MgAgSeSO6 in Cm was studied in DFT (r2SCAN) (remark: doubtful: the cell and its end members may not have kept one structure), where its enthalpy of mixing ΔH_mix from the C2/m end members MgAgSe₂O₆ and MgAgS₂O₆ equals 37.15 meV/atom.